Simulation summary

When the reaction Ru(dmpd)2(g) + 7 N2H4(g) → Ru(s) + 14 HCN(g) + 18 H2(g) (dmpd: 2,4-dimethylpentadienyl) is calculated with CCSD(T) with measured sublimation enthalpies, the ΔHr at 298 K is 10.55 eV.